Computed values

[DFT (PBE)] hexagonal barium hydride: calculated band gap = 1.88 eV
[PET-OMat-S (machine-learned potential)] Mg3Zn3In4N8 (C2): lowest zone-center optical phonon frequency (negative if imaginary) = 57.74 1/cm
[PET-OMat-S (machine-learned potential)] PtIrSi2 (#6): modulus of rigidity (Hill average) = 87.72 GPa, modulus of elasticity (Hill average) = 229.1 GPa, isotropic Poisson ratio (VRH) = 0.306, longitudinal sound velocity vl (polycrystalline) = 5.042 km/s, transverse elastic wave velocity in the polycrystal = 2.666 km/s, ΘD (elastic) = 360.4 K
[DFT (PBE)] wurtzite cadmium selenide (#186), -0.5% [0001] uniaxial strain (remark: without LO-TO splitting): top zone-centre optical mode = 175 1/cm
[PBE+U] CaMgFe4O8 (#31): cell length a = 10.75 angstrom, unit cell dimension b = 5.182 angstrom, lattice parameter c = 5.972 angstrom
[PET-OMat-S (machine-learned potential)] TaNbAsP (#44), +0.8% [010] uniaxial strain: ΔE vs. the undeformed cell = 0.627 meV atom⁻¹, tension-positive uniaxial stress = 1.483 GPa
[DFT (PBE)] NbVO4 (Cmmm): volume per atom = 11.2 Å3/atom
[optB86b-vdW] YP (yttrium monophosphide) (#225): B0 = 90 GPa